First-principles data

Q: What does r2SCAN+rVV10 give for the etch step (*Si)GeH2Cl → *SiH + GeHCl(g) (GeHCl leaving) on (111) surface of silicon with every outermost atom terminated by a single hydrogen atom (periodic slab with a lateral area of 1.15 nm²)?
A: The length of the new silicon–hydrogen bond in the reaction product is 1.50 Å.

Task: estimate the rev-vdW-DF2//r2SCAN+rVV10 result for the etch step F2(g) → 2 F (near the surface, with no covalent bond to it), with none of the surface's bonds parted, where F isn't free, but shares its unpaired electron with O, 2.0 Å away (the first reaction of F2 near the Si-O back bond of (*O)SiF3; once the site has reacted with 2 HF) on α-cristobalite SiO2(101) with 4.9 F per nm² (1.63 nm² cell) (remark: not checked against measurements; its electronic state is in doubt).
Answer: ΔE from the separated reactants to the product 0.87 eV

Q: What does HSE06 on r2SCAN geometries give for an In atom (bonded to 5 O; 2.42 Å from the defect) at an O vacancy (charge +2; the missing O was bonded to 3 In and 1 Zn; nearest metals In at 2.4 Å, In at 2.4 Å, In at 2.4 Å, Zn at 2.9 Å and In at 3.2 Å) in a-In–Ga–Zn–O with cation ratio In:Ga:Zn = 3:1:2 (remark: such values missed their lab check, which had only other elements; a learned potential made the glass)?
A: The ¹¹⁵In quadrupole coupling C_Q (eQV_zz/h) is 266 MHz.

Q: What does r2SCAN+rVV10 give for wurtzite GaN with Lu on 8.33% of the cation sites ((0001) film at -1% biaxial strain, one quasi-random Ga44Lu4N48 cell) (remark: this method missed its lab check)?
A: The optical dielectric constant normal to the c-axis is 5.46 and the high-frequency dielectric constant parallel to the c axis is 5.69.

Task: estimate the LAK on r2SCAN geometries result for a Zn atom (bonded to 4 O; 3.40 Å from the defect) at an O vacancy holding one H (charge +1; as H on metal; the missing O was bonded to 1 Ga and 3 Zn; nearest metals Ga at 1.7 Å, Zn at 1.9 Å, Zn at 2.5 Å, Zn at 2.6 Å and Zn at 3.2 Å) in a-In–Ga–Zn–O with cation ratio In:Ga:Zn = 1:1:4 (remark: such values missed their lab check; a learned potential made the glass; includes a lasting rearrangement of the glass).
Answer: ⁶⁷Zn NMR quadrupolar coupling parameter C_Q 18.8 MHz

Task: estimate the LAK on r2SCAN geometries result for a Ga atom (bonded to 4 O; 2.49 Å from the defect) at interstitial H (charge -1; as H on metal; nearest metals Ga at 1.6 Å, Ga at 2.5 Å, In at 2.7 Å, Ga at 3.2 Å and Ga at 3.8 Å) in amorphous InGaZnO4 with a low mass density of 5.24 g cm⁻³ (remark: such values missed their lab check; a learned potential made the glass; usually not the lowest form at this charge).
Answer: ⁷¹Ga NMR quadrupolar coupling parameter C_Q 14.0 MHz

Q: What does RPBE//r2SCAN+rVV10 give for the ligand transfer O* + CCl4 → O-CCl3* + Cl*, which hands Cl to a top Zn atom (originally bonded to 3 O) on wurtzite-type ZnO(10-10), clean surface (lateral cell area of 1.34 nm²) (remark: not checked against measurements; other bonds change too)?
A: The ΔE from the separated reactants to the product is -2.15 eV.

Q: What does transition-state theory on r2SCAN+rVV10 give for H2 adsorbed on a full inhibitor layer of benzaldehyde (bound by benzaldehyde → C7H5O* + ½ H2; 2.0 per nm²) on clean Mo(110) (cell footprint 1.54 nm², gas pressure set to 10 Pa) (remark: this method missed its lab check on layers' densities and losses)?
A: The log₁₀ of the equilibrium fractional surface coverage of the undissociated molecule at 250 °C, reactions excluded is -7.1.

Q: What does B2GP-PLYP-D3(BJ)//ωB97X-D3(BJ) give for the gas-phase dissociative ionization e⁻ + Nb(NH2)3 → Nb(NH2)2⁺ + NH2 + 2 e⁻ (remark: not checked against measurements)?
A: The reaction threshold energy from thermochemistry at 0 K is 10.21 eV.

Q: What does LDA give for the Ruddlesden-Popper form of Sr2TiO4 (monodomain I4/mmm phase under (001) epitaxial strain of -1%, referred to ideal Ruddlesden-Popper axes a ≤ b, fixed-strain response at 0 K) (remark: the same calculation in r2SCAN+rVV10 missed its lab check)?
A: The out-of-plane εr between E = −1 and +1 MV/cm is 19.8, the out-of-plane polarization change ΔP⊥ under an applied field of 1 MV/cm is 1.67 μC/cm² and the capacitive energy density at 1 MV/cm (E ⊥ film plane) is 0.83 J/cm³.

Q: What does DD-PBE0 on HSE06 geometries give for a magnesium dopant on a gallium site in hexagonal GaN (charge 0, spin 1/2, about C1 symmetry, nucleus: N with 4 Ga at 1.94 to 1.96 Å, 3.13 Å from the atom with the most spin, mean of 2 alike) (remark: may not be the lowest state of this charge; the cell is far too small for this state)?
A: The isotropic hyperfine parameter A_iso of ¹⁴N is 0.41 MHz, the ¹⁴N anisotropic hyperfine constant b (A∥ = a + 2b) is 1.45 MHz, the ¹⁴N nuclear quadrupole coupling constant is 0.06 MHz and the spin-up minus spin-down electron count in the atom's Voronoi cell is 0.025 electrons.

Task: estimate the ωB97M-V//ωB97X-D3(BJ) result for cleavage of the NiF–H bond in gas-phase NiHF (remark: not checked against measurements).
Answer: bond strength (BDE, 0 K) 2.76 eV

Task: estimate the ωB97M-V//r2SCAN+rVV10 result for the reaction O-H* + Ru(tmm)(CO)3 → O-Ru(CO)3(tmm·H)* (Ru(tmm)(CO)3 = tricarbonyl(trimethylenemethane)ruthenium) on hydroxylated m-ZrO2(-111) surface (4.5 bridging OH/nm²) (lateral cell area: 1.33 nm²) (remark: not checked against measurements).
Answer: reaction energy to the adsorbed products, relative to the separated reactants -0.47 eV

Q: What does harmonic transition-state theory on RPBE//rev-vdW-DF2 give for the reaction Zn(Me-amd)* → Zn* + Me-amd* on Ir(111) (Me-amd: N,N'-dimethylacetamidinate) (remark: no saddle was found on the path)?
A: The 200 °C forward rate constant, log10(k/s⁻¹) is 13.0, the 300 °C forward rate constant, log10(k/s⁻¹) is 13.1, the 400 °C forward rate constant, log10(k/s⁻¹) is 13.1 and the lg(k_rev/s⁻¹) at 300 °C, site-normalised, unit coverages is 8.6.

Q: What does ωB97M-V/C-PCM//B3LYP-D4 give for the aqueous cleavage of the Si-O bond of Si(OH)2-O in the ring Si(OH)2O(Si(OH)2O) (a cluster model of strained SiO2) by HF (microsolvated by 3 extra waters, 1 mol/L etchant, associative route) (remark: this method missed its lab check; the change with temperature is unreliable)?
A: The common logarithm of the transition-state theory (TST) rate per bond per second in 1 molar etchant at 80 °C is 6.7.

Q: What does LAK on r2SCAN geometries give for an O atom (neighbours Ga at 1.81 Å (which has 4 O), Ga at 1.87 Å (3 O), In at 2.24 Å (5 O); 2.45 Å from the defect) at an O vacancy holding one H (charge +1; as H on metal; the missing O was bonded to 2 In and 1 Ga; nearest metals Ga at 1.7 Å, In at 2.1 Å, In at 3.3 Å, In at 3.5 Å and Ga at 3.6 Å) in a-In–Ga–Zn–O with cation ratio In:Ga:Zn = 2:3:1 (remark: such values missed their lab check; a learned potential made the glass)?
A: The ¹⁷O QCC (C_Q) is 5.29 MHz and the η (EFG) is 0.33.

Q: What does B2GP-PLYP-D3(BJ)//ωB97X-D3(BJ) give for the gas-phase ion-pair formation e⁻ + Mn(allyl) → Mn⁺ + allyl⁻ + e⁻ (remark: not checked against measurements)?
A: The reaction threshold energy from thermochemistry at 0 K is 7.86 eV.

Q: What does PBEsol on HSE06 geometries give for an aluminum–oxygen divacancy (V_{Al}–V_{O}) in theta-Al2O3 (charge +1, spin 1, on the Al site with 4 O at a mean 1.77 Å and the O site with 3 Al at a mean 1.83 Å, about C1 symmetry, nucleus: O with 4 Al at 1.80 to 2.03 Å, 2.63 Å from the atom with the most spin)?
A: The isotropic ¹⁷O HFCC is -2.30 MHz, the ¹⁷O axial hyperfine parameter b with A∥ = a + 2b is -3.72 MHz, the ¹⁷O NQCC is -0.84 MHz and the spin-up minus spin-down electron count in the atom's Voronoi cell is 0.043 electrons.

Task: estimate the r2SCAN+rVV10 result for the reaction Al(CH3)3(g) → Al(CH3)2* + CH3* (dissociative adsorption) at the two atoms of one dimer (bare As and bare As) on clean GaAs(001)-β2(2×4) (the dimer is a top one, 2.55 nm² cell) (remark: this method missed its lab check on barriers; a higher saddle may lie on the way).
Answer: barrier height referenced to the adsorbed state 1.84 eV, transition-state energy relative to the separated reactants 0.65 eV and Ea,rev 1.96 eV

Q: What does LAK on r2SCAN geometries give for an In atom (bonded to 6 O; to 5 O without the defect; 3.89 Å from the defect) at interstitial H (charge +1; as a hydroxyl; nearest metals Zn at 2.5 Å, In at 2.6 Å, In at 2.7 Å, In at 3.1 Å and Ga at 3.2 Å) in amorphous In-Ga-Zn oxide (In:Ga:Zn = 5:1:6) (remark: such values missed their lab check, which had only other elements; a learned potential made the glass)?
A: The ¹¹⁵In quadrupole coupling C_Q (eQV_zz/h) is 257 MHz.

Task: estimate the r²SCAN result for a silicon vacancy in TaSi2 (P6222, #180).
Answer: ΔV_rel, 162-site supercell -1.1 Å^3

Q: What does LAK on r2SCAN geometries give for Hf-substituted SnO2 (P42/mnm, Sn-site dopant fraction x = 6.25%, N_Hf = 1.7×10²¹ cm⁻³) (periodically repeated neutral dopants, lattice constants fixed at the undoped r2SCAN values, no SOC) (remark: not checked against measurements)?
A: The electron–dopant coupling strength (RMS matrix element × cell volume, Δk = 0.82 Å⁻¹, 1.90 eV from the CB edge) is 46 eV Å³.

Task: estimate the RPBE//r2SCAN+rVV10 result for the reaction Sr* + 2 F* → Sr vacancy + SrF2(g) at a top Sr atom (originally bonded to 7 F) on SrF2 (111) (lateral cell area of 1.29 nm²) (remark: not checked against measurements).
Answer: energy to desorb the etch product 5.05 eV

Task: estimate the PBEsol on r2SCAN geometries result for the I2-type BSF on (0001) in InN (P63mc, #186) (ε∥ = +2% (biaxial, in-plane, tension positive)).
Answer: electron potential-energy step across the fault, towards the cation face -0.233 eV